Calculated properties

## cubic VCuO3 (space group Im-3), (111) biaxial strain, ε = +0.8%
r²SCAN results
reflectance (589 nm): 30.53 %
refractive index at 589 nm: 1.479
extinction coefficient κ (λ = 589 nm): 1.540
refractive index at 193 nm: 1.622
extinction coefficient κ (λ = 193 nm): 1.102

## Mo2Si (space group P-62m)
PBEsol results
reflectance (589 nm): 59.99 %
refractive index at 589 nm: 3.850
extinction coefficient κ (λ = 589 nm): 3.869
refractive index at 193 nm: 1.595
extinction coefficient κ (λ = 193 nm): 2.409

## zeta-Fe2N-type CV2, at 2.5 gigapascals
PBEsol results
reflectance (589 nm): 58.11 %
refractive index at 589 nm: 3.646
extinction coefficient κ (λ = 589 nm): 3.637
refractive index at 193 nm: 1.890
extinction coefficient κ (λ = 193 nm): 2.882

## tetragonal NiCuRh8 (space group P4/mmm), at 8 gigapascals
PBEsol results
reflectance (589 nm): 80.93 %
refractive index at 589 nm: 2.093
extinction coefficient κ (λ = 589 nm): 5.859
refractive index at 193 nm: 0.811
extinction coefficient κ (λ = 193 nm): 2.075

## BaV2SnO6 (space group P4/mmm)
PBEsol results
remark: doubtful
reflectance (589 nm): 20.50 %
refractive index at 589 nm: 2.533
extinction coefficient κ (λ = 589 nm): 0.512
refractive index at 193 nm: 1.960
extinction coefficient κ (λ = 193 nm): 1.817

## rhombohedral Hg3MgS2Se2 (space group R3m), (0001) biaxial strain, ε = -2%
r²SCAN results
reflectance (589 nm): 24.55 %
refractive index at 589 nm: 2.869
extinction coefficient κ (λ = 589 nm): 0.491
refractive index at 193 nm: 2.431
extinction coefficient κ (λ = 193 nm): 1.577

## perovskite cadmium metatitanate (space group Pnma), +1.6% strain applied along the [001] axis
G0W0+BSE results
reflectance (589 nm): 20.83 %
refractive index at 589 nm: 2.679

## rhombohedral AgKCl3 (space group R-3c), input structure in space group R3c
PBEsol results
remark: doubtful: two programs disagree under PBEsol
reflectance (589 nm): 20.75 %

## Zr5Mn3 (space group P4/mmm)
SCAN+rVV10 results
reflectance (589 nm): 51.89 %
refractive index at 589 nm: 3.917
extinction coefficient κ (λ = 589 nm): 2.896
refractive index at 193 nm: 0.898
extinction coefficient κ (λ = 193 nm): 2.633

## hexagonal strontium monoxide (space group P63/mmc)
HSE06+BSE results
reflectance (589 nm): 12.55 %
refractive index at 589 nm: 2.097
experiment: SrO (Fm-3m): refractive index 1.871 (at 589 nm)

## Ga4S4SeTe (space group C2/m)
PBEsol results
reflectance (589 nm): 55.85 %
refractive index at 589 nm: 3.214
extinction coefficient κ (λ = 589 nm): 3.371
refractive index at 193 nm: 1.253
extinction coefficient κ (λ = 193 nm): 2.266

## epsilon-FeSi (space group P213), -4.5% biaxial strain in the (110) plane
PBEsol results
remark: doubtful: two programs disagree under PBEsol
reflectance (589 nm): 45.73 %
refractive index at 589 nm: 3.661
extinction coefficient κ (λ = 589 nm): 2.293
refractive index at 193 nm: 2.879